crystal	case	theory	remark	XPS chemical shift of Al 2p3/2 from the substrate component [eV]
a-Al₂O₃ (7.2 OH/nm²)	surface Al atom (bonded to 4 O, and to O of the adsorbate; 1.8 Å below the adsorbate-free surface's top heavy atom) beside reacted CF3COOH (split into C2F3O2 (on Al) and H (on O)), coverage 0.90 per nm²	HSE06 ΔSCF on r2SCAN+rVV10 geometries	its lab check passed, but had no case like this; one small patch, and a learned potential made the glass; the surface is metastable, as it has a lower form; other products may be lower	0.51